(001) rocksalt lutetium monobismuthide surface, 12.5 Å slab by GGA-PBE -> work function 4.05 eV